DFT results

tetragonal FeAu3 (I4/mmm, #139) / EAM (force field) / bulk modulus: 181 GPa
monoclinic W5Ta4 (C2/m, #12), cell parameters taken from W5Mo4 / r2SCAN (remark: without LO-TO splitting) / top optical phonon: 227 cm-1